At the r²SCAN+rVV10, with independent particles level, Y₃As₂S in Immm, no. 71 shows an extinction coefficient κ of the film at a wavelength of 193 nm of 1.91 and an index of refraction of the film at 193 nm of 2.02.
According to full matrix elements in PBEsol, on HSE06's bands, CdSiAsP in I2₁2₁2₁, no. 24 has a hole mobility calculated with full matrix elements of 360 cm2/V·s.
At the DFT (r2SCAN) level, MnCoGa in P3m1, no. 156 (remark: the magnetic order is undecided) shows a net magnetization of 0.35 μB per atom.
At the hybrid DFT (HSE06) level, nickel tungsten oxide in P2/c, no. 13 (remark: without scattering by spins) shows a κ_ph(300 K) along a from HSE06 Boltzmann transport calculations of 7.14 W m-1 K-1, a HSE06 phonon thermal conductivity in the b direction at room temperature from Boltzmann transport theory of 5.68 W m-1 K-1, a c-axis lattice thermal conductivity at room temperature from the Boltzmann transport equation with HSE06 of 10.50 W m-1 K-1, an orientation-averaged phonon thermal conductivity at room temperature excluding phonon-isotope scattering (BTE with the HSE06 hybrid functional) of 7.83 W m-1 K-1 and a lattice thermal conductivity (LTC) along the highest-LTC direction, HSE06-BTE, 300 K of 10.50 W m-1 K-1.
At the DFT (r2SCAN) level, BaSr₂Ga₄ in Immm, no. 71 shows a compression modulus of 35 GPa.
At the rev-vdW-DF2 level, BiPd₂Te₂ in P6₃/mmc, no. 194 shows a net magnetization of 0.00 μB per atom.
According to DFT (r2SCAN), Zr₂Mn₃Ni in R3̄m, no. 166 has an E_form of -0.25 eV per atom.
At the AMSET without the carriers' screening of phonons (r²SCAN's bands fitted to HSE06's, with spin-orbit coupling) level, Mg₅Te₄S in I4̄, no. 82 (temperature: 900, bands: hse06, carriers: electrons, doping: 19) shows a μ_n at 900 K from AMSET of 38 cm2/V·s, an electron drift mobility along the second-best axis at T = 900 K from AMSET of 37 cm2/V·s, a polar optical phonon (POP) fraction of intrinsic electron scattering at 900 K of 95 %, a Fröhlich scattering rate for electrons in the pristine material at 900 K of 174.1 per ps, a μ_e (n = 10¹⁹ cm⁻³, 900 K, AMSET) of 31 cm2/V·s and an AMSET n-type conductivity at 900 K for n = 10¹⁹ cm⁻³ of 50 S/cm.
According to hybrid DFT (HSE06), Mg₄ZnS₅ in R3m, no. 160 has a calculated minimum direct band gap of 3.92 eV.
At the Meep, on r²SCAN with the gap of VASP's G₀W₀@r²SCAN level, Ruddlesden-Popper Sr₂MnO₄ (gap: G0W0, wavelength: 248, period: 100, width: 30, height: 150) shows a polarization extinction ratio (PER) of the wire grid at 248 nm of 23.1 dB and a TM transmittance of the wire-grid polarizer at 248 nm of 50 %.
According to DFT (r2SCAN), CrP₂O₇ in P2₁, no. 4 has a density ρ of 3.04 g/cm³, an E_compound − E_competing phases of 12 meV per atom and a cohesive energy of the solid of 5.27 eV per atom.
At the r²SCAN, from the elastic constants level, potassium metaborate in R3̄c, no. 167 shows a v_L (polycrystal) of 4.92 km/s, a transverse elastic wave velocity v_t of the polycrystalline material of 2.54 km/s and a Debye temperature θ_D calculated from elastic constants of 339 K.
At the Boltzmann equation in the hybrid HSE06 level, chalcopyrite CdSnAs2 in I-42d (temperature: 300) shows a HSE06-BTE ⟨κ_l⟩ at room temperature of 9.29 W m-1 K-1, a lattice thermal conductivity along the least conductive direction at room temperature (BTE, HSE06) of 9.26 W m-1 K-1, a max-to-min anisotropy ratio of the phonon thermal conductivity at room temperature from HSE06 BTE calculations of 1.01, an average fractional linewidth Γ/ω at room temperature from the HSE06 phonon BTE of 1.31 % and a fractional contribution of the wave-like channel to κ_ph at room temperature (BTE, HSE06 force constants) of 1.34 %. In experiments on it, the thermal conductivity is 4 W/(m K) (chalcopyrite, 300 K).
At the r²SCAN+rVV10 level, kesterite CZGeS in I4̄, no. 82 shows a compression modulus of 87 GPa.
According to HSE06, on the structure from r²SCAN, of the electrons alone, at long wavelengths, Ag2MnSiS4 in I-4 has a refractive index anisotropy (Δn) of 0.050 and an optical index n of 2.316.
According to r²SCAN+rVV10, the (111̄) surface plane of Cd₃In₂S₆ in Cm, no. 8 has a surface energy per unit area of 0.68 J/m2.
At the hybrid DFT (HSE06) level, NaHgF3 in R3c shows a calculated minimum direct band gap of 3.41 eV.
At the DFT (r2SCAN) level, the (210) surface plane of PrFe₄B₄ in P4₂/n, no. 86 shows a surface energy per unit area of 2.11 J/m2.
According to hybrid DFT (HSE06), wurtzite magnesium telluride has a calculated energy gap of 3.32 eV. Experiment gives it a band gap of 3.49 eV (β, wurtzite, direct).
According to r²SCAN+U+rVV10, MnVO₄ in Imma, no. 74 has a density ρ of 4.53 g/cm³ and an E_compound − E_competing phases of 3 meV per atom.
At the r²SCAN+U level, Ca₃V₁₀O₂₅ in P1, no. 1 shows a density ρ of 3.56 g/cm³ and an E_compound − E_competing phases of 56 meV per atom.
According to DFT (r2SCAN), Hf₈N₅ in P4̄m2, no. 115 has a density ρ of 13.42 g/cm³, an E_compound − E_competing phases of 76 meV per atom, a cohesive energy of the solid of 7.23 eV per atom and a Fermi-level density of states of 0.43 per eV per atom.
According to DFT (r2SCAN), the (101) surface plane of Nb₄NiGe in P4/mcc, no. 124 (NSP calculation) has a surface energy per unit area of 2.39 J/m2.
According to r²SCAN+U, with HSE06's ε∞, V2O3 in C2/c has a maximum zone-center phonon frequency with LO-TO splitting of 767 cm⁻¹ and a static birefringence of 0.83.